Simulation summary

* [Hf(C7H4O3)(OH)2(H2O)3](aq), distorted capped trigonal prismatic, singlet, ligand bound by 1 carboxyl O and 1 phenolic O; ligand, in any protonation state: salicylate: ωB97M-V/SMD//B3LYP-D4 with no outer waters Hf partial atomic charge (IAO) 1.72 e, intrinsic atomic orbital charge on the salicylate ligand -1.24 e, mean net charge per inner-sphere water molecule in the intrinsic atomic orbital basis 0.18 e, average IAO charge per hydroxide ligand -0.50 e, most positive H atomic charge (IAO) 0.439 e